1. LuSn₂NbO₆ (space group R3m): DFT (r2SCAN) atomic volume 14.7 Å³ per atom